{"formula": "interstitial F in the subsurface of Si/Ti-terminated Ti₅Si₃(0001)", "case": "2.1 F atoms/nm², most stable site up to 2.15 Å deep", "xc": "RPBE on rescaled rev-vdW-DF2 geometries", "remark": "the same calculation in rev-vdW-DF2 missed its lab check on pure metals; not fully relaxed", "absorption energy (F taken from gaseous HF minus ½ H2, negative if exothermic) [eV]": -0.55}